{"formula": "LaAsTe(0 1 0) slab", "sg": "Pnma, no. 62", "case": "thickness t = 4.1 Å", "xc": "PBEsol", "ionisation energy [eV]": 4.90}